r2SCAN+rVV10 predicts that In2AsP (P-4m2) has a valence-band separation Ev1 − Ev2 of 0.00 eV.
DFT-r2SCAN predicts that AuPd₁₂B₄ (Im-3) has an interband contribution to ε2 at 0.5 eV of 61, an interband contribution to ε2 at 0.75 eV of 36, an interband contribution to ε2 at 1 eV of 22, an interband contribution to ε2 at 1.25 eV of 19, an interband contribution to ε2 at 1.5 eV of 25 and an interband contribution to ε2 at 2 eV of 21.